Computed values

r²SCAN with half a core hole predicts that an O atom (neighbours Ga at 1.82 Å (which has 4 O), In at 2.10 Å (5 O), In at 2.17 Å (6 O)) in a-In–Ga–Zn–O with cation ratio In:Ga:Zn = 2:1:1 (non-defective cell, melt-quench realization 5, spectrum broadened by 1 eV, photon energies calibrated using the experimental ZnO peak) (remark: not checked against measurements; a learned potential made the glass) has an O K-edge XAS peak cross-section (1st of 2 peaks) of 1.23 Mb and a peak absorption cross section at the oxygen K edge (2nd peak out of 2) of 1.11 Mb. binary-encounter-Bethe (BEB) theory on G0W0 levels//ωB97X-D3(BJ) gives gaseous AuMe(PH3) (name: methyl(phosphine)gold) (remark: not checked against measurements) a total EI cross section (10 eV) of 0.265 Å², a total EI cross section (12 eV) of 1.31 Å², a total EI cross section (15 eV) of 3.35 Å², a total EI cross section (20 eV) of 7.05 Å², a total EI cross section (30 eV) of 11.8 Å² and a total EI cross section (50 eV) of 15.2 Å².